With r2SCAN+rVV10, we obtain for a freestanding (101)-oriented HfO2 thin film 8 cation layers thick, cut from the ferroelectric orthorhombic Pca2_1 phase (c is the polar axis, no adsorbates, in-plane lattice allowed to relax, areas and surface polarity labels refer to the as-cut slab) (remark: not checked against measurements; the film left that phase as it relaxed, and what it became depends on the search) an excess energy per surface area (mean of both faces, relative to the crystal) of 1.527 J/m², an energy relative to the bulk monoclinic (P21/c) phase of 478.3 meV per cation and a vacuum level at the polarization's positive face minus that at its negative face of -0.01 eV.

With ωB97X-D3(BJ), we obtain for gaseous MoHF3⁻ (quartet, anion of: trifluorohydridomolybdenum) a Mo-H distance of 1.724 Å, a Mo-F distance (center to ligand) of 1.966 Å, a smallest F-Mo-F angle of 86 degrees, a largest F-Mo-F angle of 132 degrees, a smallest F-Mo-H angle of 90 degrees and a largest F-Mo-H angle of 109 degrees.

With r2SCAN + Boltzmann transport with a constant mean free path, we obtain for LaIn3 in Pm-3m (r2SCAN-relaxed structure) (remark: this method missed its lab check; the mean Hall coefficient's sign depends on the scattering that is assumed; the bands' parts of the mean Hall coefficient nearly cancel, so unequal scattering could change even its sign) an ordinary weak-field Hall coefficient at 295 K (negative if electron-like) of 0.314 ×10⁻¹⁰ m³/C.

Calculations on gaseous pyrrole with r2SCAN-D4//ωB97X-D3(BJ) yield an adiabatic ionization energy of 7.98 eV.

With HSE06, we obtain for a N_O-Ge_Si pair in low quartz (silica) (charge +1, spin 1, about C1 symmetry, nucleus: Ge with 3 O at 1.70 to 1.71 Å and 1 N at 1.90 Å, part of the defect, 1.9 Å from the atom with the most spin) a quadrupole coupling eQVzz/h of ⁷³Ge of -56.4 MHz, a field-gradient asymmetry η of 0.02, a net spin on the atom (in its Voronoi cell) of -0.004 electrons, a net s spin on the atom (in its PAW sphere) of -0.007 electrons, a net p spin on the atom (in its PAW sphere) of -0.018 electrons and a net d spin on the atom (in its PAW sphere) of 0.006 electrons.

With r2SCAN-D4//ωB97X-D3(BJ), we obtain for the gas-phase ion-pair formation e⁻ + Ti(SiH3)Cl3 → Ti(SiH3)Cl2⁺ (rearranged) + Cl⁻ + e⁻ (remark: not checked against measurements) a thermochemical threshold energy at 0 K of 8.85 eV.

Calculations on Co_6 on NH-terminated TiN(111), NH filling every site of the next N layer (most stable cluster geometry obtained, surface reaction not included) with RPBE (remark: the same calculation in r2SCAN+rVV10 missed its lab check; rests on an intact structure that is metastable against reacting with the surface; an idealized termination) yield a binding energy per atom against isolated adatoms (positive if bound) of 0.17 eV, an energy to detach one atom as an isolated adatom of 0.05 eV, an energy per atom relative to the bulk metal of 1.80 eV, a binding energy per atom against free atoms (positive if bound) of 2.56 eV and an energy to split into adsorbed clusters of 3 and 3 atoms of -3.05 eV.

With ωB97M-V//ωB97X-D3(BJ), we obtain for gaseous TaO(OMe)2 (name: dimethoxooxotantalum) a change in the cation's energy on relaxing from the neutral's geometry of -0.47 eV and a change in the anion's energy on relaxing from the neutral's geometry of -0.10 eV.

Calculations on the reaction OH* + AcOH → OAc* + H2O (AcOH = acetic acid) on a-MoO3 surface (4.1 OH nm⁻²) representing the native oxide of molybdenum (10 Pa gas pressure, 1.46 nm² cell) with transition-state theory on r2SCAN+rVV10 (remark: this method missed its lab check on sticking probabilities; a lower path may exist; one patch of a glass that a learned potential made) yield a log10 of the net rate per site in s⁻¹, ignoring competing reactions (150 °C) of 3.0, a log10 of the net rate per site in s⁻¹, ignoring competing reactions (250 °C) of 3.0, a log10 of the net rate per site in s⁻¹, ignoring competing reactions (350 °C) of 2.7 and a log10 of the net rate per site in s⁻¹, ignoring competing reactions (450 °C) of 2.3.

Calculations on the CHF2⁻ + CH2FCF2 fragmentation channel in DEA to gaseous CHF2CF2CH2F (parent molecule: 1,1,2,2,3-pentafluoropropane) with r2SCAN-D4//ωB97X-D3(BJ) (remark: not checked against measurements) yield a thermochemical threshold energy at 0 K of 3.10 eV.

Calculations on a shorted capacitor of tetragonal (P4mm) PbTiO3 (001) between TiN(001) electrodes (17 cation planes thick, ending in TiO2, rock-salt TiN strained to fit the film, abrupt single-domain model) with RPBE on r2SCAN+rVV10 geometries (remark: the same calculation in r2SCAN+rVV10 missed its lab check; the electrode is strained by up to 8.1%; sensitive to the k-mesh; carriers spilled into the film in r2SCAN+rVV10, so barriers and fields reflect a pinned band edge, not the interface; includes any change in the interface's bonding) yield a change in the electron barrier on polarization switching (pointing away from the electrode minus toward it) of 0.42 eV.

With ωB97M-V/C-PCM//B3LYP-D4, we obtain for the Ge-Ge bond-breaking attack of OH⁻(aq) on the GeH2(OH)-GeH3 cluster model of germanium (explicit solvation by 3 further H2O, 1 mol dm⁻³ etchant, by an associative mechanism) (remark: this method missed its lab check) a Gibbs energy of the product complex relative to the separated reactants (25 °C) of 17.3 kJ/mol.